First-principles data

HSE06 on r²SCAN geometries gives an O atom (bonded to 1 In and 3 Zn at 1.93 to 2.08 Å) in a-In–Ga–Zn–O with cation ratio In:Ga:Zn = 5:1:6 (defect-free, quenched sample 2) (remark: such values missed their lab check; a learned potential made the glass) a ¹⁷O quadrupole coupling C_Q (eQV_zz/h) of 2.71 MHz.